Simulation summary

* monoclinic HfO2, Sr(Hf)-W(Hf) pair, minimum-energy configuration at every charge state: DD-r2SCAN (remark: not checked against measurements) relaxation volume (charge 0) 7.3 Å³, slope of the formation energy with tensile biaxial strain in the (001) plane (charge 0) -171 meV/%, slope of the formation energy with tensile strain under uniaxial stress along [100] (charge 0) -65 meV/%
* rock-salt ZnO co-doped with 8.33 at.% Na and 8.33 at.% Al (cation basis), cell and ions relaxed to zero stress, single Zn40Na4Al4O48 SQS cell: HSE06 on r2SCAN+rVV10 geometries (remark: this method missed its lab check) calculated band gap (counting any defect levels) 3.00 eV
* outward N diffusion at stepped Mo(321), N coverage 10.8 nm⁻² (6 per cell), least strongly bound atom, lowest-energy site at depth 2.15–4.3 Å → lowest-energy subsurface site at depth ≤ 2.15 Å, others stay on the surface: r2SCAN+rVV10 on rescaled rev-vdW-DF2 geometries (remark: not checked against measurements; a whole plane shifted sideways, so it may depend on the slab's size) overall barrier (without zero-point energy) 1.35 eV
* alpha-Al2O3 (space group R-3c), Sn on Al's site, net spin 1 μB at charge 0 and 0 μB at charge -1: DD-r2SCAN + one-dimensional multiphonon theory with HSE06 coupling (remark: one charge is never the lowest (negative U); such values missed their lab check badly, and real capture can be far faster) direct multiphonon capture cross-section at 300 K (electron capture at charge 0) 3.8e-17 cm²
* indium gallium oxide (amorphous, 1 In per 2 Ga), Ga atom (bonded to 5 O at 1.84 to 2.22 Å), quenched sample no. 4, free of defects: r²SCAN (remark: such values missed their lab check; a learned potential made the glass) quadrupole coupling C_Q of ⁷¹Ga -17.5 MHz, field-gradient asymmetry η 0.12
* AlH(CH3)Cl adsorbed on Al-terminated NiAl(100): detailed balance with unit sticking on r2SCAN+rVV10//rev-vdW-DF2 (remark: the same calculation in rev-vdW-DF2 missed its lab check on binding energies) log10 of the desorption rate constant in s⁻¹ (200 °C) -11.3, log10 of the desorption rate constant in s⁻¹ (300 °C) -6.3, log10 of the desorption rate constant in s⁻¹ (400 °C) -2.9
* periclase (MgO), Re(Mg), net charge: +2, number of unpaired electrons: 3: HSE on-site force constant of Re (in any direction) 37.5 eV/Å²
* the gas-phase protolysis Nb(NH2)F4 + NH3 → Nb(NH2)2F3 + HF: CCSD(T)//ωB97X-D3(BJ) (remark: the same calculation in ωB97M-V missed its lab check on transition metals' reaction enthalpies) reaction enthalpy at 298 K 67.3 kJ/mol
* Si2N2O (space group Cmc21), B(Si)-V(O) pair, minimum-energy configuration at every charge state: HSE (remark: not checked against measurements) lowest principal value of the elastic dipole (positive if it expands the crystal) (charge -1, Fermi level at the valence band top) -5.9 eV, middle principal value of the elastic dipole (positive if it expands the crystal) (charge -1, Fermi level at the valence band top) -4.7 eV, highest principal value of the elastic dipole (positive if it expands the crystal) (charge -1, Fermi level at the valence band top) 2.8 eV
* α-cristobalite SiO2(101) with 4.9 single silanols per nm², reaction O-B(OMe)2* + H2O → O-B(OH)(OMe)* + MeOH (co-reactant's ligand exchange; following O-H* + B(OMe)3 → O-B(OMe)2* + MeOH; the grafted B is bonded to one O of the surface), 1.63 nm² cell: transition-state theory on HSE06-D3(BJ)//r2SCAN+rVV10 with a CCSD(T) cluster correction (remark: r2SCAN+rVV10 missed its lab check on barriers; a higher saddle may lie on the way; the products lie above the transition state) log10 of the rate of crossing the barrier in s⁻¹ (from the gas at 1 Torr, per free site, 100 °C) -2.1, log10 of the rate of crossing the barrier in s⁻¹ (from the gas at 1 Torr, per free site, 200 °C) -1.6, log10 of the rate of crossing the barrier in s⁻¹ (from the gas at 1 Torr, per free site, 300 °C) -1.2, log10 of the rate of crossing the barrier in s⁻¹ (from the gas at 1 Torr, per free site, 400 °C) -0.9, log10 of the rate constant of crossing the barrier in s⁻¹ (from the adsorbed state, 100 °C) -0.3, log10 of the rate constant of crossing the barrier in s⁻¹ (from the adsorbed state, 200 °C) 2.2
* the reaction Ti(C6H6)* → Ti(cyclo[CCHCHCHCHCH])* + H* on Si/Ti-terminated Ti5Si3(0001): RPBE//rev-vdW-DF2 (remark: the program warned about an electronic state) activation barrier from the adsorbed reactant 0.56 eV
* hafnon (HfSiO4), B(Si)-F(O) pair, charge -1, spin 1/2, about Cs symmetry, nucleus: Si with 4 O at 1.65 to 1.70 Å, 2.55 Å from the atom with the most spin: HSE (remark: this charge is never the stable one; the isotropic part lacks core polarization) principal ²⁹Si hyperfine value (smallest in size) -108 MHz, principal ²⁹Si hyperfine value (middle in size) -108 MHz, principal ²⁹Si hyperfine value (largest in size) -157 MHz
* F-covered monoclinic ZrO2(-111), 18.0 F atoms/nm², ligand transfer F* + SiCl3(CH3) → Cl* + SiFCl2(CH3), which hands Cl to a top Zr atom (originally bonded to 5 F and 3 O), 1.33 nm² supercell: r2SCAN+rVV10 (remark: the starting site has a lower form; the surface is metastable, as it has a lower form) zero-point correction to the activation barrier (from the adsorbed state) 0.00 eV, zero-point correction to the transition-state energy (relative to the separated reactants) 0.01 eV, zero-point correction to the adsorption energy before reaction 0.01 eV, zero-point correction to the reaction energy (from the separated reactants to the separated products) 0.01 eV
* aqueous conversion of [TiCl(OH)2(H2O)3] (octahedral, doublet) to [TiCl(OH)2(H2O)2] (trigonal bipyramidal, doublet), water in the balanced reaction taken as liquid: r2SCAN-D4/SMD//B3LYP-D4 with no outer waters (remark: not checked against measurements) standard Gibbs energy change at 25 °C -1.3 kJ/mol
* gallium zinc oxide (amorphous, 1 Ga per 5 Zn), Zn atom (bonded to 4 O at 1.95 to 2.02 Å), quenched sample no. 4, free of defects: HSE06 on r2SCAN geometries (remark: such values missed their lab check; a learned potential made the glass) quadrupole coupling C_Q of ⁶⁷Zn 16.3 MHz
* gaseous Co(CO)2(NO)(SMe2), name: dicarbonyl(dimethyl sulfide)(nitrosyl)cobalt: G0W0@ωB97X-D3(BJ)//ωB97X-D3(BJ) (remark: not checked against measurements; spin-contaminated) binding energy of occupied level 31 (counted from the highest, with levels of like energy grouped) 19.0 eV, binding energy of occupied level 32 (counted from the highest, with levels of like energy grouped) 20.2 eV, binding energy of occupied level 33 (counted from the highest, with levels of like energy grouped) 20.3 eV, binding energy of occupied level 34 (counted from the highest, with levels of like energy grouped) 20.4 eV, binding energy of occupied level 35 (counted from the highest, with levels of like energy grouped) 21.8 eV, binding energy of occupied level 36 (counted from the highest, with levels of like energy grouped) 23.5 eV
* β-Si3N4(0001) surface terminated with 6.0 NH2 and 6.0 NH per nm², band of the symmetric N-H stretch of weakly hydrogen-bonded NH2 bonded to Si (2 modes per cell) at the reacting site after the step N-H* + Mo(NtBu)2(NMe2)2 → N-Mo(NtBu)2(NMe2)* + HNMe2, 1.5 nm² surface cell: r2SCAN+rVV10 (remark: such values missed their lab check in r2SCAN+rVV10; the product may have lower forms) harmonic wavenumber of the band's lowest mode 3456 cm-1, harmonic wavenumber of the band's highest mode 3482 cm-1, harmonic wavenumber (as seen by a field normal to the surface) 3469 cm-1, harmonic wavenumber (as seen by a field parallel to the surface) 3479 cm-1
* cubic Y2O3 (space group Ia-3), Zr on Y's site, charge 0, spin 1/2, on the Y site with 6 O at a mean 2.28 Å, about C3 symmetry, nucleus: Y with 6 O at 2.25 to 2.33 Å, 3.52 Å from the atom with the most spin, mean of 3 alike: r2SCAN on HSE06 geometries net spin on the atom (in its Voronoi cell) 0.004 electrons
* [Co(C6H4O7)(H2O)3]- in aqueous media, octahedral, singlet, ligand bound by 1 alcohol O and 2 carboxyl O; ligand, in any protonation state: citrate: ωB97M-V/SMD//B3LYP-D4 with no outer waters intrinsic atomic orbital charge on Co 1.43 e, intrinsic atomic orbital charge on the citrate ligand -2.85 e, mean intrinsic atomic orbital charge per water ligand 0.14 e, intrinsic atomic orbital charge on the most positive H 0.444 e
* a-In–Ga–Zn–O with cation ratio In:Ga:Zn = 3:1:1, In atom (bonded to 6 O at 2.03 to 2.33 Å), quenched sample no. 8, free of defects: HSE06 on r2SCAN geometries (remark: such values missed their lab check, which had only other elements; a learned potential made the glass) quadrupole coupling C_Q of ¹¹⁵In 165 MHz
* a-In–Ga–Zn–O with cation ratio In:Ga:Zn = 3:2:1, In atom (bonded to 6 O at 2.05 to 2.55 Å), quenched sample no. 6, free of defects: HSE06 on r2SCAN geometries (remark: such values missed their lab check, which had only other elements; a learned potential made the glass; the sign means little, as η is near 1) quadrupole coupling C_Q of ¹¹⁵In -294 MHz
* free-standing Hf0.5Zr0.5O2 slab (parent phase: tetragonal P42/nmc, orientation: (110), cation layers: 12), hkl relative to a 3.6 Å × 3.6 Å × 5.2 Å cell, alternating Hf and Zr cation planes, unpassivated: r2SCAN+rVV10 (remark: this method missed its lab check; it may have no barrier to the lower form; only metastable) change from the bulk in the spacing between cation layers 1 and 2 (counted from the surface, mean of both faces) 5.1 %, change from the bulk in the spacing between cation layers 2 and 3 (counted from the surface, mean of both faces) 4.6 %, change from the bulk in the spacing between cation layers 3 and 4 (counted from the surface, mean of both faces) 1.8 %, change from the bulk in the spacing between cation layers 4 and 5 (counted from the surface, mean of both faces) 1.2 %, change from the bulk in the spacing between cation layers 5 and 6 (counted from the surface, mean of both faces) 0.1 %, change from the bulk in the spacing between cation layers 6 and 7 (counted from the surface, mean of both faces) 0.1 %
* Si46N32C26H28 model of a-SiCN:H at 21 at% H, reaction Si-H + HCl → Si-Cl + H2 of one molecule with one Si-H bond, one representative site: d(Si–H) = 1.49 Å, attacked Si neighbors 1 H + 1 N + 2 C, leaving H neighbors 1 Si: PBE0-D3(BJ) on r2SCAN+rVV10 geometries (remark: the glass is a bond-switching model; this glass's gap and easiest reactions may be those of defects) calculated gap of the cell at Γ (before the molecule comes) 3.17 eV, calculated gap of the cell at Γ (with the molecule beside it, before it reacts) 2.80 eV, calculated gap of the cell at Γ (at the transition state) 2.86 eV, calculated gap of the cell at Γ (in the product) 2.86 eV
* diamond cubic Si, Au(Si)-S(Si) pair, charge +1, spin 1, about C3v symmetry, nucleus: S with 3 Si at 2.32 Å and 1 Au at 2.71 Å, part of the defect, 2.71 Å from the atom with the most spin: HSE (remark: the ground state is unsure; the isotropic part lacks core polarization) isotropic ³³S hyperfine coupling a -2.08 MHz, axial ³³S hyperfine coupling b (A∥ = a + 2b) -0.45 MHz
* N vacancy with added F near the interface of Si3N4 on the polar faces of Al0.25Ga0.75N, amorphous Si3N4 on Al0.25Ga0.75N(0001) (metal polarity), interface 1, 1.2 Å into the Si3N4: HISS (remark: one site in one model; not checked against measurements) passivation reaction energy (negative if exothermic) exchanging atoms with F2 molecules (Fermi level at mid-gap of Al0.25Ga0.75N) -4.97 eV, passivation reaction energy (negative if exothermic) from HF, releasing 1/2 H2 (Fermi level at mid-gap of Al0.25Ga0.75N) -1.93 eV
* gaseous Ti(NEt2)4, name: tetrakis(diethylamido)titanium: G0W0@ωB97X-D3(BJ)//ωB97X-D3(BJ) (remark: not checked against measurements) binding energy of occupied level 13 (counted from the highest, with levels of like energy grouped) 14.0 eV, binding energy of occupied level 14 (counted from the highest, with levels of like energy grouped) 14.3 eV, binding energy of occupied level 15 (counted from the highest, with levels of like energy grouped) 15.0 eV, binding energy of occupied level 16 (counted from the highest, with levels of like energy grouped) 15.4 eV, binding energy of occupied level 17 (counted from the highest, with levels of like energy grouped) 15.9 eV, binding energy of occupied level 18 (counted from the highest, with levels of like energy grouped) 16.3 eV
* Hf (space group P63/mmc), Os on Hf's site: r²SCAN magnetic moment of Os 0 μB, relaxation volume -8.1 Å³, shortest Os-Hf distance 2.65 Å
* AlN(10-10) with one OH adsorbed at each top-layer Al site and one H at each top-layer N site, Si atom (in Cl5Si2; bonded to 3 Cl and Si) of the adsorbed product of the step O-H* + Si2Cl6 → O-Si(SiCl3)Cl2* + HCl (SiCl3 = trichlorosilyl), adsorption density 1.08 nm⁻²: PBEsol ΔSCF on r2SCAN+rVV10 geometries (remark: not checked against measurements; the surface is metastable, as it has a lower form; the product may have lower forms) core-level Si 2p3/2 binding-energy shift (relative to Si bonded to 3 Cl and Si in gaseous Si2Cl6) -1.47 eV
* one F atom on free-standing graphene with a single C vacancy whose 3 rim atoms are replaced by N: RPBE-D3(0) on r2SCAN+rVV10 geometries (remark: barely checked against measurements) binding energy (at its deepest site, against the free atom, positive if bound) 2.48 eV, energy relative to ½ F2 (at its deepest site) -1.51 eV, energy relative to an adatom on the pristine sheet (at its deepest site) -0.95 eV
* amorphous In-Ga-Zn oxide (In:Ga:Zn = 2:1:2), In atom (bonded to 5 O; to 6 O without the defect; 3.82 Å from the defect) at an O vacancy holding two H (charge +2; as one H on metal and a hydroxyl; the missing O was bonded to 3 In and 1 Zn; nearest metals Zn at 1.9 Å, In at 2.1 Å, In at 2.2 Å, Ga at 3.7 Å and In at 3.8 Å): LAK on r2SCAN geometries (remark: such values missed their lab check, which had only other elements; a learned potential made the glass; the sign means little, as η is near 1) quadrupole coupling C_Q of ¹¹⁵In -333 MHz
* zero-bias junction of w-Al0.86B0.14N(0001) with V-terminated VN(111) on both sides, 8 cation planes thick, ordered alloy with zigzag chains of the rarer cation, rock-salt VN strained to fit the film, single domain, at the interface that the polarization points toward: r2SCAN+rVV10 (remark: not checked against measurements; an interface reacted; the film reconstructed here) areal density of contacts from the film's B to the electrode's V 1.8 per nm², shortest length of contacts from the film's B to the electrode's V 2.83 Å, mean length of contacts from the film's B to the electrode's V 2.83 Å
* GB diffusion of Si in the Σ5 (310)[001] symmetric tilt GB of fcc Rh: RPBE (remark: the same calculation in r2SCAN missed its lab check) segregation energy from its most stable site in bulk Rh (negative if bound) -0.67 eV